Simulation summary

Within r2SCAN+rVV10, HBr adsorbed on fluorinated anatase TiO2(101), with 5.2 terminal F and 5.2 bridging F per nm² (coverage 0.86 per nm², intact) is found to have a deformation energy of the surface of 0.01 eV, a deformation energy of the adsorbate of 0.00 eV, an interaction energy of the deformed adsorbate and surface of -0.22 eV, a nonlocal dispersion term of the adsorption energy of -0.12 eV, a zero-point energy change on adsorption of 0.02 eV and a highest harmonic wavenumber of the adsorbate of 2605 cm-1.
H2Se adsorbed on α-cristobalite SiO2(101) with 2.4 OSiMe3 and 2.4 OH per nm² (coverage 0.61 per nm², intact) was studied in r2SCAN+rVV10 (remark: one of several forms of this termination), where its deformation energy of the surface equals 0.11 eV, its deformation energy of the adsorbate equals 0.00 eV, its interaction energy of the deformed adsorbate and surface equals -0.55 eV, its nonlocal dispersion term of the adsorption energy equals -0.22 eV, its zero-point energy change on adsorption equals 0.06 eV and its highest harmonic wavenumber of the adsorbate equals 2412 cm-1.
CH4 adsorbed on Ru(0001), with a full layer of H in fcc hollows (coverage 0.99 per nm², intact) was studied in r2SCAN+rVV10, where its deformation energy of the surface equals 0.00 eV, its deformation energy of the adsorbate equals 0.00 eV, its interaction energy of the deformed adsorbate and surface equals -0.15 eV, its nonlocal dispersion term of the adsorption energy equals -0.11 eV, its zero-point energy change on adsorption equals 0.02 eV and its highest harmonic wavenumber of the adsorbate equals 3144 cm-1.
the CF$_{2}$/RuAl(110) adsorption system with a bare substrate (coverage 1.00 per nm², intact) was studied in r2SCAN+rVV10 (remark: at best metastable, as a reacted form is lower in r2SCAN+rVV10), where its deformation energy of the surface equals 0.18 eV, its deformation energy of the adsorbate equals 0.26 eV, its interaction energy of the deformed adsorbate and surface equals -3.55 eV, its nonlocal dispersion term of the adsorption energy equals -0.20 eV, its zero-point energy change on adsorption equals 0.04 eV and its highest harmonic wavenumber of the adsorbate equals 943 cm-1.
Within r2SCAN+rVV10, PhSH adsorbed on Si(100)-(2×1), with one Cl on each dimer atom (coverage 0.85 per nm², intact) is found to have a deformation energy of the surface of 0.00 eV, a deformation energy of the adsorbate of 0.00 eV, an interaction energy of the deformed adsorbate and surface of -0.38 eV and a nonlocal dispersion term of the adsorption energy of -0.26 eV.
hexafluorobutadiene adsorbed on TiN(111), with a full layer of O in the places of the next N (coverage 1.08 per nm², intact) was studied in r2SCAN+rVV10 (remark: an idealized termination), where its deformation energy of the surface equals 0.00 eV, its deformation energy of the adsorbate equals 0.06 eV, its interaction energy of the deformed adsorbate and surface equals -0.62 eV and its nonlocal dispersion term of the adsorption energy equals -0.45 eV.
Within r2SCAN+rVV10, (benzene)(1,3-cyclohexadiene)ruthenium adsorbed on amorphous Al2O3 with 7.2 OH per nm² (coverage 0.90 per nm², intact) (remark: one small patch, and a learned potential made the glass; the surface is metastable, as it has a lower form) is found to have a deformation energy of the surface of 0.06 eV, a deformation energy of the adsorbate of 0.02 eV, an interaction energy of the deformed adsorbate and surface of -1.05 eV and a nonlocal dispersion term of the adsorption energy of -0.62 eV.
AlHMe2 adsorbed on bare Mo(110) (coverage 0.89 per nm², intact) was studied in r2SCAN+rVV10 (remark: partly dissociated, with a bond stretched by over 18%; at best metastable, as a reacted form is lower in r2SCAN+rVV10), where its deformation energy of the surface equals 0.18 eV, its deformation energy of the adsorbate equals 3.34 eV, its interaction energy of the deformed adsorbate and surface equals -6.42 eV and its nonlocal dispersion term of the adsorption energy equals -0.42 eV.
H$_{2}$S adsorbed on GaN(10-10) with one NH$_{2}$ on each top Ga and one H on each top N (coverage 1.01 per nm², intact) was studied in r2SCAN+rVV10, where its deformation energy of the surface equals 0.04 eV, its deformation energy of the adsorbate equals 0.02 eV, its interaction energy of the deformed adsorbate and surface equals -0.47 eV, its nonlocal dispersion term of the adsorption energy equals -0.14 eV, its zero-point energy change on adsorption equals 0.06 eV and its highest harmonic wavenumber of the adsorbate equals 2663 cm-1.
Within r2SCAN+rVV10, adsorbed SiF$_{4}$ on a hydroxylated wurtzite ZnO(10-10) slab with 3.0 terminal OH, 3.0 bridging OH and 3.0 H$_{2}$O per square nanometre (coverage 0.75 per nm², intact) is found to have a deformation energy of the surface of 1.21 eV, a deformation energy of the adsorbate of 2.18 eV, an interaction energy of the deformed adsorbate and surface of -4.36 eV, a nonlocal dispersion term of the adsorption energy of -0.27 eV, a zero-point energy change on adsorption of 0.03 eV and a highest harmonic wavenumber of the adsorbate of 943 cm-1.
Within r2SCAN+rVV10, HfCp(NMe2)3 adsorbed on chlorinated monoclinic HfO2(-111), with 2.3 terminal Cl and 6.9 bridging Cl per nm² (coverage 0.76 per nm², intact) is found to have a deformation energy of the surface of 0.01 eV, a deformation energy of the adsorbate of 0.04 eV, an interaction energy of the deformed adsorbate and surface of -0.77 eV and a nonlocal dispersion term of the adsorption energy of -0.60 eV.
HfCp2Cl2 adsorbed on bare Cu2O(111) (coverage 0.81 per nm², intact) was studied in r2SCAN+rVV10 (remark: partly dissociated, with a bond stretched by over 18%), where its deformation energy of the surface equals 0.98 eV, its deformation energy of the adsorbate equals 2.10 eV, its interaction energy of the deformed adsorbate and surface equals -5.92 eV and its nonlocal dispersion term of the adsorption energy equals -0.85 eV.